{"formula": "nickel(II) oxide (NiO)", "sg": "P42/mmc", "xc": "PET-OMAD-S (machine-learned potential)", "elastic stiffness c44 [GPa]": 45.60, "maximum zone-centre phonon frequency ω_max of the modelled cell [1/cm]": 668.8, "Poisson's ratio (Hill)": 0.374, "longitudinal sound speed in the polycrystalline material [km/s]": 6.528, "polycrystalline transverse sound velocity [km/s]": 2.928, "Debye temperature from elastic wave velocities [K]": 463.9, "expt.": "NiO (Fm-3m): longitudinal speed of sound = 6.6 km/s (293 K), transverse speed of sound = 3.65 km/s (298 K); NiO (phase not stated): Debye temperature = 595 K (limit T to 0 K); NiO (trigonal, R-3m): Poisson's ratio = 0.278 (single crystal, 296 K, Hill average from single-crystal constants, ultrasonic pulse)"}
{"formula": "Ta2Mo2CN", "sg": "P-3m1", "xc": "PET-MAD-S 1.6 (machine-learned potential)", "elastic stiffness c44 [GPa]": 60.67, "Poisson's ratio (Hill)": 0.370, "longitudinal sound speed in the polycrystalline material [km/s]": 5.196, "polycrystalline transverse sound velocity [km/s]": 2.361, "Debye temperature from elastic wave velocities [K]": 336.3}
{"formula": "RuIrGa2", "sg": "P4/mmm", "xc": "PET-OMAD-S (machine-learned potential)", "elastic stiffness c44 [GPa]": 98.86, "Poisson's ratio (Hill)": 0.314, "longitudinal sound speed in the polycrystalline material [km/s]": 5.033, "polycrystalline transverse sound velocity [km/s]": 2.622, "Debye temperature from elastic wave velocities [K]": 366.9}
{"formula": "LuAuO", "sg": "P4/nmm", "xc": "SevenNet-l3i5+D3(BJ) (machine-learned potential)", "elastic stiffness c44 [GPa]": 11.23, "Poisson's ratio (Hill)": 0.397, "longitudinal sound speed in the polycrystalline material [km/s]": 3.150, "polycrystalline transverse sound velocity [km/s]": 1.300, "Debye temperature from elastic wave velocities [K]": 172.4}
{"formula": "HgZn5S3Se3", "sg": "P3m1", "xc": "PET-OMat-S+D3(BJ) (machine-learned potential)", "elastic stiffness c44 [GPa]": 23.83, "Poisson's ratio (Hill)": 0.320, "longitudinal sound speed in the polycrystalline material [km/s]": 4.314, "polycrystalline transverse sound velocity [km/s]": 2.221, "Debye temperature from elastic wave velocities [K]": 264.0}
{"formula": "MgY2Zn", "sg": "Fm-3m", "xc": "HISS", "elastic stiffness c44 [GPa]": 50.57, "Poisson's ratio (Hill)": 0.250, "longitudinal sound speed in the polycrystalline material [km/s]": 4.609, "polycrystalline transverse sound velocity [km/s]": 2.661, "Debye temperature from elastic wave velocities [K]": 299.8}
{"formula": "SrHgSi", "sg": "P63/mmc", "xc": "HSE06 hybrid DFT", "elastic stiffness c44 [GPa]": 30.14, "Poisson's ratio (Hill)": 0.211, "longitudinal sound speed in the polycrystalline material [km/s]": 3.825, "polycrystalline transverse sound velocity [km/s]": 2.316, "Debye temperature from elastic wave velocities [K]": 256.2}
{"formula": "In3Ga2P5", "sg": "R3m", "xc": "PET-OMat-S (machine-learned potential)", "elastic stiffness c44 [GPa]": 31.80, "Poisson's ratio (Hill)": 0.265, "calculated Vickers hardness (empirical relation) [GPa]": 5.326, "longitudinal sound speed in the polycrystalline material [km/s]": 5.020, "polycrystalline transverse sound velocity [km/s]": 2.837, "Debye temperature from elastic wave velocities [K]": 324.8}